{"compound": "gas-phase ligand exchange between HfCl4 and AlI3 to form HfCl3I and AlClI2", "method": "ωB97X-D3(BJ)", "reaction entropy at 298 K and 1 bar [J/(mol K)]": 20.0, "zero-point contribution to the reaction enthalpy [kJ/mol]": 0.2}
{"compound": "SiMeCl3 adsorbed on fluorinated α-Al2O3(0001), with 15.3 bridging F per nm²", "system": "undissociated, 0.73 molecules/nm²", "method": "RPBE-D3//r2SCAN+rVV10", "remark": "not checked against measurements", "adsorption energy (negative if bound) [eV]": -0.34}
{"compound": "LaLuO3 in its perovskite form", "system": "(001) epilayer, biaxial strain -1%, SG P21/m, pseudocubic a ≤ b, single domain, T = 0 K, const. strain", "method": "r2SCAN+rVV10 with PBEsol's Born charges and ε∞", "remark": "not checked against measurements", "permittivity between fields of ±1 MV/cm (normal to the film)": 29.2, "polarization induced by 1 MV/cm (normal to the film) [μC/cm²]": 2.50, "energy density stored at 1 MV/cm (normal to the film) [J/cm³]": 1.26}
{"compound": "SiO2 in non-crystalline form", "system": "one NO molecule, diffusion bottleneck of a single cell, in an Si7O7 ring, centered 2.22 Å from the closest atom of the guest-free glass, closest contact d(N–O) = 2.51 Å", "method": "transition-state theory on r2SCAN+rVV10", "remark": "not checked against measurements; a learned potential made the glass; the search can miss sites where the gas takes an electron or reacts; uncertain by an order of magnitude or more; a real film may be far more permeable", "log10 of the permeability in mol/(m s Pa) (that cell's, dilute gas, 25 °C)": -24.0, "log10 of the permeability in mol/(m s Pa) (that cell's, dilute gas, 200 °C)": -20.8, "log10 of the permeability in mol/(m s Pa) (that cell's, dilute gas, 400 °C)": -19.1, "log10 of the permeability in mol/(m s Pa) (that cell's, dilute gas, 900 °C)": -17.3}
{"compound": "rutile GeO2", "space_group": "P4_2/mnm", "system": "aluminum at the germanium position, charge 0, spin 1/2, about Cs symmetry, nucleus: O with 1 Al at 1.97 Å and 2 Ge at 1.98 to 2.02 Å, with the most spin", "method": "DD-PBE0 on HSE06 geometries", "isotropic ¹⁷O hyperfine coupling a [MHz]": -53.8, "axial ¹⁷O hyperfine coupling b (A∥ = a + 2b) [MHz]": -121, "quadrupole coupling eQVzz/h of ¹⁷O [MHz]": -11.1, "net spin on the atom (in its Voronoi cell) [electrons]": 0.790}
{"compound": "gaseous WCl2Br3⁻", "system": "triplet, anion of: tribromodichlorotungsten", "method": "B2GP-PLYP-D3(BJ)//ωB97X-D3(BJ)", "remark": "the singlet is spin-contaminated, so the true gap is probably about twice this", "electronic energy of the singlet relative to the triplet [eV]": 0.33}
{"compound": "polar orthorhombic (Pca21) HfO2 with Si on 6.25% of the cation sites, with the dopants filling adjacent cation planes in turn, normal to the polar phase's c axis", "system": "stress-free, Hf30Si2O64 cell, single domain, axis 1 the long one and 3 along the polarization as counted from fluorite", "method": "DFT-LDA", "remark": "not checked against measurements", "piezoelectric constant d33,f of a clamped film (along c) [pm/V]": -3.43}
{"compound": "a-InGaZnO4 (low density, 5.24 g/cc)", "system": "In atom (bonded to 5 O; to 6 O without the defect; 3.59 Å from the defect) at an O vacancy holding one H (charge +1; as H on metal; the missing O was bonded to 2 Ga and 1 Zn; nearest metals Ga at 1.8 Å, Ga at 2.1 Å, Zn at 2.7 Å, In at 3.6 Å and In at 3.9 Å)", "method": "r2SCAN meta-GGA", "remark": "not checked against measurements; a learned potential made the glass; without the cell's charged background, about 0.2 eV higher per unit of positive charge; with the core hole its sign may differ", "initial-state In 1s binding-energy shift (relative to its element's mean in the defect-free film) [eV]": -0.38, "initial-state In 1s binding-energy shift (relative to the same atom without the defect) [eV]": 0.02}
{"compound": "polar orthorhombic (Pca21) ZrO2 with Ti on 6.25% of the cation sites", "system": "(001) film at +2% biaxial strain, one quasi-random Zr30Ti2O64 cell, uniform polarization reversal with oxygen crossing the cation planes, through Pbcm", "method": "DFT (PBEsol)", "remark": "the same calculation in r2SCAN+rVV10 missed its lab check; real films switch at far lower fields", "intrinsic coercive field from the path's steepest slope (forward) [MV/cm]": 13.6, "intrinsic coercive field from the path's steepest slope (backward) [MV/cm]": 13.6}
{"compound": "amorphous HfO2 layer between (001)-oriented TiN electrodes with an additional 5.2 oxygen atoms per square nanometre", "system": "Al on Ti's site (0.9 Å outside the electrode's outer plane; nearest its centre are Al at 0.0 Å, O at 1.8 Å and O at 1.8 Å) in a stack", "method": "PBEsol on r2SCAN geometries", "remark": "atoms' shifts narrowly missed their lab check; one small model of the interface; the stack has a lower, rebuilt form; includes a wider rearrangement of the stack; atoms move off their sites", "initial-state O 1s binding-energy shift caused by the defect (one atom 3.5 Å from the defect's centre) [eV]": -0.03, "initial-state N 1s binding-energy shift caused by the defect (one atom 3.5 Å from the defect's centre, the lower in value of 2 sorts there) [eV]": -0.36, "initial-state N 1s binding-energy shift caused by the defect (one atom 3.5 Å from the defect's centre, the higher in value of 2 sorts there) [eV]": -0.30}
{"compound": "TiO2 in the rutile structure with Ge occupying 1 of the Ti sites in 8 formula units", "system": "(110) film with in-plane lattice parameters fixed to those of SnO2, P1 symmetry, ideal rutile axes ordered a ≤ b", "method": "DFT (PBEsol)", "remark": "the same calculation in PBEsol on the r2SCAN+rVV10 structure missed its lab check; for one orientation of the dopants", "optical permittivity along a": 6.36, "optical permittivity along b": 6.32, "optical permittivity along c": 6.97}
{"compound": "a single Cu adatom on Ru(0001) with Pb in a quarter of its top layer", "method": "transition-state theory on PBEsol", "remark": "not checked against measurements; the added element's arrangement is assumed", "rate per path of hopping in the easiest direction (25 °C) [s⁻¹]": 85, "rate per path of hopping in the easiest direction (100 °C) [s⁻¹]": 13000, "rate per path of hopping in the easiest direction (250 °C) [s⁻¹]": 3.7e+06, "rate per path of hopping in the easiest direction (400 °C) [s⁻¹]": 8.8e+07}
{"compound": "In2O3 (Ia-3) doped with antimony to 9.5×10²⁰ cm⁻³ (3.12% of the indium sites)", "system": "neutral dopant in a periodic supercell, site coordinated by 6 O, undoped r2SCAN lattice parameters, site symmetry -3, without SOC", "method": "HSE06 on r2SCAN geometries", "remark": "not checked against measurements", "theoretical band gap of the undoped host [eV]": 2.587}
{"compound": "amorphous In-Ga-Zn-O (In:Ga:Zn = 1:1:4)", "system": "Zn atom (neighbours O at 1.93, 1.96 and 2.02 Å; nearest metal Zn at 2.99 Å; 2.16 Å from the defect) at an O vacancy (charge +1; the missing O was bonded to 1 In, 1 Ga and 2 Zn; nearest metals Ga at 1.8 Å, Zn at 2.2 Å, In at 2.5 Å, Zn at 2.6 Å and Zn at 3.2 Å)", "method": "LAK on r2SCAN geometries", "remark": "not checked against measurements; a learned potential made the glass; the isotropic part lacks core polarization; this form is never the stable one in HSE06", "isotropic ⁶⁷Zn hyperfine coupling [MHz]": 85.0, "principal ⁶⁷Zn hyperfine value (smallest in size) [MHz]": 79.0, "principal ⁶⁷Zn hyperfine value (middle in size) [MHz]": 80.0, "principal ⁶⁷Zn hyperfine value (largest in size) [MHz]": 94.0}
{"compound": "interstitial N in a stack of amorphous SiO2 between Ru(0001) electrodes with 1.1 more O per nm²", "system": "interface 1, 1.0 Å from the electrode's surface plane, 10.5×10¹³ /cm²", "method": "HSE06 hybrid DFT", "remark": "one site in one model; run without spin", "number of Bader electrons that the electrode gains from the defect": -0.91, "Bader charge of the N atom [e]": -0.92}
{"compound": "4H-SiC", "space_group": "P63mc", "system": "interstitial Fe, net spin 3 μB at charge +1 and 2 μB at charge 0, in a metastable form at charge 0", "method": "DD-r2SCAN", "remark": "such values missed their lab check", "vertical emission energy if radiative (electron capture at charge +1) [eV]": 0.84, "vertical photoionization energy (electron release from charge 0) [eV]": 1.66, "vertical emission energy if radiative (hole capture at charge 0) [eV]": 1.84, "vertical photoionization energy (hole release from charge +1) [eV]": 2.66}
{"compound": "wurtzite AlN with 6.25% Zn on the cation sublattice compensated by V_N on 2.08% of N sites", "system": "unstressed single-domain crystal, disorder represented by a single Al45Zn3N47 quasirandom cell", "method": "r2SCAN+rVV10", "remark": "not checked against measurements", "piezoelectric constant e33 [C/m²]": 1.56, "piezoelectric constant e31 [C/m²]": -0.56, "piezoelectric constant e15 [C/m²]": -0.32, "piezoelectric constant e31,f of a clamped film [C/m²]": -1.03}
{"compound": "a-InZnO (In:Zn = 1:1)", "system": "Zn atom (bonded to 4 O; 3.00 Å from the defect) at interstitial H (charge -1; as H on metal; nearest metals Zn at 1.8 Å, In at 1.9 Å, Zn at 2.0 Å, Zn at 3.0 Å and In at 3.1 Å)", "method": "r2SCAN meta-GGA", "remark": "such values missed their lab check; a learned potential made the glass; it may ionize in a larger cell; usually not the lowest form at this charge", "quadrupole coupling C_Q of ⁶⁷Zn [MHz]": -18.0, "field-gradient asymmetry η": 0.36}
{"compound": "HfO2", "space_group": "Pca2_1", "system": "oxygen self-interstitial, charge-state-specific ground-state geometry", "method": "r2SCAN meta-GGA", "remark": "not checked against measurements", "transition level above valence band (0/-2) [eV]": 1.52, "pressure coefficient of the transition level's height above the valence band (0/-2) [meV/GPa]": 4, "pressure coefficient of the transition level's depth below the conduction band (0/-2) [meV/GPa]": 8}
{"compound": "clean Cu(111) surface", "system": "reaction RuO4 → RuO3* + O* at a full inhibitor layer of methanethiol (bound by MeSH → CH3S* + ½ H2; 6.1 per nm²), 1.48 nm² periodic slab, gas held at 10 Pa", "method": "transition-state theory on optB88-vdW//r2SCAN+rVV10", "remark": "not checked against measurements; the adsorbed precursor is ionized, so this holds only at about one per cell; with estimated vibrations", "log10 of the rate constant of the reaction from the adsorbed state in s⁻¹ (250 °C)": 9.7}
{"compound": "SiMe3(NMe2) adsorbed on bare monoclinic ZrO2(-111)", "system": "undissociated, 0.75 molecules/nm²", "method": "RPA@PBEsol//r2SCAN+rVV10", "remark": "not checked against measurements", "adsorption energy (negative if bound) [eV]": -1.13}
{"compound": "H-covered Si(001)-2×1 with rebonded SB steps", "system": "reaction SiCl2(g) + H* → SiHCl2* (insertion in a surface bond) at a surface Si atom that is rebonded to a step, in-plane supercell area 4.73 nm²", "method": "transition-state theory on HSE06-D3(BJ)//r2SCAN+rVV10", "remark": "not checked against measurements", "log10 of the rate constant of crossing the barrier in s⁻¹ (from the adsorbed state, 800 °C)": 8.4, "log10 of the rate constant of crossing the barrier in s⁻¹ (from the adsorbed state, 1000 °C)": 8.9}
{"compound": "amorphous In-Ga-Zn-O (In:Ga:Zn = 4:2:3)", "system": "Zn atom (bonded to 4 O at 1.89 to 2.14 Å), defect-free quenched configuration #1", "method": "r2SCAN meta-GGA", "remark": "such values missed their lab check; a learned potential made the glass", "quadrupole coupling C_Q of ⁶⁷Zn [MHz]": 30.0, "field-gradient asymmetry η": 0.65}
{"compound": "CdS", "space_group": "P6_3mc", "system": "(0001) intrinsic stacking fault with ...ABABCBCB... stacking, biaxially compressed by 2% in the plane", "method": "HSE06 on r2SCAN geometries", "remark": "not checked against measurements", "fault energy [mJ/m²]": 4.0}